DFT results

Formula; Case; Functional; Remark; Energy of the final state relative to the neutral site alone and a free H atom [eV]
regular Si-O bond near the a-La2O3/a-SiO2 interface; 2.7 Å into the amorphous SiO2 from interface 1, total charge 0, reaction: Si-O + a free H atom → Si• + H-O; HISS; "one path at one site in one model; an end point may not be fully relaxed; may include a change elsewhere in the stack; the path dips below its end; not checked against measurements"; 0.07